Simulation summary

[linear response in PBEsol] Ba2MgSi in P4/nmm: total EPC strength = 0.25